Simulation summary

As1 Te3 Y4 [Cmmm, no. 65] was studied in r2SCAN+rVV10, where its zz component of the As electric-field-gradient tensor in its principal axis system equals 0.80 ×10²¹ V/m², its As quadrupolar asymmetry parameter ηQ equals 0.39, its magnitude of e²qQ/h at the As site equals 5.99 MHz and its highest NQR transition frequency for As equals 3.07 MHz.
Sc3HfZr4N8 [R-3m] was studied in DFT-r2SCAN, where its zz component of the Sc electric-field-gradient tensor in its principal axis system equals 0.24 ×10²¹ V/m², its Sc quadrupolar asymmetry parameter ηQ equals 0.11, its magnitude of e²qQ/h at the Sc site equals 1.25 MHz, its highest NQR transition frequency for Sc equals 0.268 MHz, its zz component of the Hf electric-field-gradient tensor in its principal axis system equals 1.59 ×10²¹ V/m² and its Hf quadrupolar asymmetry parameter ηQ equals 0.00.
Within DFT-r2SCAN, HfZrSi2O8 [I-4m2] is found to have a zz component of the Hf electric-field-gradient tensor in its principal axis system of 12.2 ×10²¹ V/m², a Hf quadrupolar asymmetry parameter ηQ of 0.00, a magnitude of e²qQ/h at the Hf site of 993 MHz, a highest NQR transition frequency for Hf of 213 MHz, a zz component of the Zr electric-field-gradient tensor in its principal axis system of 5.60 ×10²¹ V/m² and a Zr quadrupolar asymmetry parameter ηQ of 0.00.
Within DFT-r2SCAN, Ga1 Ni2 Sc2 [Cmmm, no. 65] is found to have a zz component of the Sc electric-field-gradient tensor in its principal axis system of -1.15 ×10²¹ V/m², a Sc quadrupolar asymmetry parameter ηQ of 0.39, a magnitude of e²qQ/h at the Sc site of 6.14 MHz, a highest NQR transition frequency for Sc of 1.29 MHz, a zz component of the Ni electric-field-gradient tensor in its principal axis system of -5.78 ×10²¹ V/m² and a Ni quadrupolar asymmetry parameter ηQ of 0.89.